Computed values

1. amorphous InGaZnO4 of low density (5.53 g/cm³), Ga atom (bonded to 4 O; 3.47 Å from the defect) at an O vacancy (charge 0; the missing O was bonded to 4 In; nearest metals In at 2.0 Å, In at 2.1 Å, In at 2.5 Å, In at 2.5 Å and Ga at 3.5 Å): r²SCAN (remark: not checked against measurements; a learned potential made the glass; with the core hole its sign may differ) initial-state Ga 1s binding energy relative to the average for gallium in the defect-free film 0.19 eV, initial-state Ga 1s core-level binding energy shift relative to the same atom in the defect-free structure 0.07 eV